- Co1 Rh1 Ta1 Zn1 (space group F-43m, No. 216): PET-OMat-S (machine-learned potential) (remark: doubtful: the cell is unstable against strain in DFT) incompressibility 197 GPa
- P2 Pd1 Pt3 Te6 (space group C2/m, No. 12): r2SCAN-L (remark: doubtful: it includes the strain energy of another functional's geometry) mixing enthalpy with respect to P-3m1 Pd2PTe3 and P-3m1 Pt2PTe3 3.157 meV per atom
- Re1 Te2 (space group P-1, No. 2), atomically thin sheet, number of layers: 1: r2SCAN+D3(BJ) conduction-band effective mass 1.08 m₀
- NaCl-type PuBi: HSE (remark: not the ground state) total magnetic moment per atom 2.57 Bohr magnetons per atom
- Cs2HOCl, (010) film, about 9 Å thick (on the ordered crystal's own axes), with K for the outermost Cs: GGA-PBEsol conduction band minimum below the vacuum level 1.50 eV
- CoPt3Cu3 (space group R3m): GGA-PBEsol D(E) averaged from about 0.2 eV below to about 0.2 eV above EF 0.920 states/eV per atom, spin polarisation near the Fermi level -25.53 %, highest spin moment of any atom 1.659 Bohr magnetons
- Ba1 In2 S2 Se2 (space group Cccm, No. 66), neutral vacant Se site, vs. pure elements, 28 atoms/cell: HSE (remark: doubtful: it includes the strain energy of another functional's geometry) formation energy 2.71 eV
- Ni1 Rh5(1 1 0) (space group P4/mmm, No. 123), slab thickness = 3.8 Å: SevenNet-l3i5 (machine-learned potential) specific surface energy 1.46 J m-2
- Ge1 Pt1 Te1(0 1 0) (space group Pca2_1, No. 29), slab thickness = 18.9 Å: r²SCAN specific surface energy 0.61 J m-2
- Ag1 La1 Y4 (space group P4/mmm, No. 123): HISS+SOC D(E) averaged from about 0.2 eV below to about 0.2 eV above EF 1.197 states/eV per atom
- Ba1 Ca1 Fe1 O6 Sr1 (space group F-43m, No. 216), Mg incorporated on the Ca sublattice, on 1 of 4 sublattice sites: r²SCAN D(E) averaged from about 0.4 eV below to about 0.4 eV above EF 0.347 states/eV per atom, spin polarisation near the Fermi level -85.75 %, net μ_spin per cell 16 Bohr magnetons, highest spin moment of any atom 2.388 Bohr magnetons
- Au6 Ca1 Ge2 (space group P4/mmm, No. 123), Zn incorporated on the Au sublattice (12-fold site), on 1 of 24 sublattice sites: r²SCAN D(E) averaged from about 0.4 eV below to about 0.4 eV above EF 0.295 states/eV per atom
- marshite (CuI), (1 1 0) facet, slab thickness = 6.3 Å: GGA-PBEsol conduction band minimum below the vacuum level 3.99 eV; vs lab value: CuI (F-43m): electron affinity 3 eV
- SbAs5S3Se6 (space group Cm): rev-vdW-DF2 (remark: doubtful: the gap is so narrow that the bands may be inverted) conduction-band effective mass 0.12 m₀
- Mg1 Pt1 Sn1(10-10) (space group P-62m, No. 189), slab thickness = 17.2 Å: r2SCAN+D3(BJ) specific surface energy 1.46 J m-2
- S2 Se2 Ta1 W1 (space group P3m1, No. 156), In incorporated on the W sublattice, on 1 of 4 sublattice sites: r2SCAN+D3(BJ) lattice parameter a 3.388 angstrom, unit-cell edge length c 12.56 angstrom, avg. dopant–NN distance (6 neighbors) 2.635 angstrom, lattice volume change on a per-atom basis 4.097 %